{"compound": "rock salt MgO", "system": "vacancy-N pair (V_O–N_O), +2 charge state, S = 1/2, symmetry close to C2", "method": "PBEsol on HSE06 geometries", "net spin on all the Mg atoms [electrons]": 0.04, "net spin on all the N atoms [electrons]": 0.70, "net spin on all the O atoms [electrons]": 0.26}
{"compound": "CoSi", "space_group": "P213", "system": "Br trapped at a vacancy of Co, Br next to 7 Si and 6 Co, including the vacancy's formation, Br taken from HBr with release of H2, removed Co referred to the pure element", "method": "r²SCAN+rVV10 on rescaled r²SCAN geometries", "remark": "not checked against measurements", "solution energy (without zero-point energy) [eV]": 8.64, "solution energy (with zero-point energy from r2SCAN) [eV]": 8.64}
{"compound": "thermal ALD of Ti5Si3 on Si/Ti-terminated Ti5Si3(0001) from Ti(CH3)Cl3, then SiH4, then H2", "system": "doses: 10 Pa for 2 s then 100 Pa for 10 s then 100 Pa for 10 s, with 5 s purges", "method": "a mean-field microkinetic model on rev-vdW-DF2 (worse than guessing on published processes)", "remark": "this model missed its lab check; growth from the precursor alone may be false; the model has no sink for the precursor's carbon, so any that stays limits growth; saturation is unsure, as dense layers rebuild the surface; no growth of Ti5Si3, with solid C favoured; that may be false, as this functional puts deposition too far uphill", "net Si growth per cycle (200 °C) [atoms/nm²]": 0.00, "net Ti growth per cycle (200 °C) [atoms/nm²]": 0.00}
{"compound": "amorphous oxide with a metal composition of In:Ga:Zn = 5:1:3", "system": "O atom (bonded to 2 In and 2 Zn; 2.87 Å from the defect) at an O vacancy (charge +2; the missing O was bonded to 2 In and 2 Zn; nearest metals In at 2.1 Å, Zn at 2.2 Å, In at 2.6 Å, Zn at 2.8 Å and In at 3.4 Å)", "method": "r2SCAN", "remark": "such values missed their lab check; a learned potential made the glass; the sign means little, as η is near 1", "quadrupole coupling C_Q of ¹⁷O [MHz]": 2.38, "field-gradient asymmetry η": 0.91}
{"compound": "GaP", "space_group": "F-43m", "system": "O on P's site at the P core of the Lomer edge dislocation, Burgers vector 1/2⟨110⟩, line along ⟨110⟩, glide plane (001), core structure: 5/7 ring, one defect per 15.4 Å of line", "method": "r2SCAN", "remark": "the crystal between the cell's cores is strongly sheared", "distance from O to its nearest atom (in the bulk, charge +1) [Å]": 2.02, "Löwdin charge of O (in the bulk, charge +1) [e]": -0.67}
{"compound": "beta-Si3N4", "space_group": "P63/m", "system": "P on Si's site next to Ti on Si's site, in its lowest form at each charge", "method": "DD-r²SCAN", "remark": "not checked against measurements", "transition level above valence band (0/-2) [eV]": 5.01, "pressure coefficient of the transition level's height above the valence band (0/-2) [meV/GPa]": 16, "pressure coefficient of the transition level's depth below the conduction band (0/-2) [meV/GPa]": -2}
{"compound": "CHNH* → HCN* + H* on the Al-terminated Ni₂Al₃(101̄1) surface", "method": "harmonic transition-state theory on r²SCAN+rVV10//rev-vdW-DF2", "remark": "the same calculation in rev-vdW-DF2 missed its lab check on barriers", "log10 of the forward rate constant in s⁻¹ (200 °C)": -5.9, "log10 of the forward rate constant in s⁻¹ (300 °C)": -2.5, "log10 of the forward rate constant in s⁻¹ (400 °C)": -0.1, "log10 of the backward rate constant in s⁻¹ (300 °C, per site at unit coverages)": -1.9}
{"compound": "Si₀.₅Ge₀.₅(100)-(2×1) slab with every dimer atom bonded to a single Cl", "system": "etch step (*Ge)(*GeCl)(*Si)SiCl + H(g) → Si-H-Ge, with the radical bridging the two atoms whose bond has parted (H• breaking the Si-Ge back bond, from the Si side), 1.22 nm² surface cell", "method": "rev-vdW-DF2//r²SCAN+rVV10", "remark": "not checked against measurements; a structure isn't fully relaxed; its electronic state is in doubt; one random arrangement of the alloy", "reaction energy (from the separated reactants to the product) [eV]": -0.87}